Ca2B2O5 (P21/c) was studied in r2SCAN, where its shear modulus equals 36 GPa and its Young's modulus equals 96 GPa.

Within r²SCAN+rVV10, ErCl3 (erbium chloride) (Pnnm) is found to have a density of 4.16 g/cm³ and an energy above competing phases of 15 meV/atom. Experimentally, ErCl3 (C2/m) has a density of 3.77 g/cm³.

Within r²SCAN, from the elastic constants, KNaCaSiS4 (P21) is found to have a longitudinal sound speed of a polycrystal of 4.75 km/s, a shear sound speed of a polycrystal of 2.58 km/s and a Debye temperature from the elastic constants of 289 K.

Within r2SCAN, the (10-10) surface plane of CoIrAl6 (P-6m2) (non-spin-polarized) is found to have a surface energy of 1.36 J/m2.

Ac2CTe (R-3m) was studied in r2SCAN, where its shear modulus equals 37 GPa and its Young's modulus equals 93 GPa.

Within r2SCAN, LiSi6C6 (P3m1) is found to have a density of 2.90 g/cm³ and a cohesive energy of 6.04 eV/atom.

Within r2SCAN, LaAgO2 (R-3m) is found to have a mean linear thermal expansion at 300 K in the full quasi-harmonic approximation by r2SCAN of 2.6 10⁻⁶/K and a share of the positive part of the expansion at 300 K that modes with a negative Grüneisen parameter cancel, by r2SCAN of 60 %.

Within r²SCAN+D4, W2Mo2P3Te2 (R3m) is found to have a density of 9.42 g/cm³ and a states at Fermi level of 0.331 per eV per atom.